Calculated properties

C16H4N2S2F6 [P-1] by r2SCAN with spin–orbit coupling -> spin splitting of the valence band 0.00 meV, valence-band spin-splitting strength α_v 0.00 eV Å, conduction band spin-splitting energy 0.00 meV, linear spin-splitting coefficient of the conduction band 0.00 eV Å
trichlorotriamminerhodium(III) [P2₁/m] by r2SCAN with spin–orbit coupling -> spin splitting of the valence band 0.00 meV, valence-band spin-splitting strength α_v 0.00 eV Å, conduction band spin-splitting energy 0.00 meV, linear spin-splitting coefficient of the conduction band 0.00 eV Å
RbLiCeCl₆ [P3̄1c] by r2SCAN with spin–orbit coupling -> spin splitting of the valence band 0.00 meV, valence-band spin-splitting strength α_v 0.00 eV Å, conduction band spin-splitting energy 0.00 meV, linear spin-splitting coefficient of the conduction band 0.00 eV Å
KAc(NH₂)₄ [C2/c] by r2SCAN with spin–orbit coupling -> spin splitting of the valence band 0.00 meV, valence-band spin-splitting strength α_v 0.00 eV Å, conduction band spin-splitting energy 0.00 meV, linear spin-splitting coefficient of the conduction band 0.00 eV Å
K₂TeI₄Cl₂ [C2/m] by r2SCAN with spin–orbit coupling -> spin splitting of the valence band 0.00 meV, valence-band spin-splitting strength α_v 0.00 eV Å, conduction band spin-splitting energy 0.00 meV, linear spin-splitting coefficient of the conduction band 0.00 eV Å
RbAgZnCl₄ [P2₁/m] by r2SCAN with spin–orbit coupling -> spin splitting of the valence band 0.00 meV, valence-band spin-splitting strength α_v 0.00 eV Å, conduction band spin-splitting energy 0.00 meV, linear spin-splitting coefficient of the conduction band 0.00 eV Å
C₁₂H₁₁NO₂ [P1̄] by r2SCAN with spin–orbit coupling -> spin splitting of the valence band 0.00 meV, valence-band spin-splitting strength α_v 0.00 eV Å, conduction band spin-splitting energy 0.00 meV, linear spin-splitting coefficient of the conduction band 0.00 eV Å
Rb₂Hg₃Se₄ [Ibam] by r2SCAN with spin–orbit coupling -> spin splitting of the valence band 0.00 meV, valence-band spin-splitting strength α_v 0.00 eV Å, conduction band spin-splitting energy 0.00 meV, linear spin-splitting coefficient of the conduction band 0.00 eV Å